Computed values

1. rock-salt MgO, palladium at the magnesium position, neutral charge state, spin magnetic moment 2 μ_B: r2SCAN meta-GGA Pd off-centering distance d_off 0.00 angstrom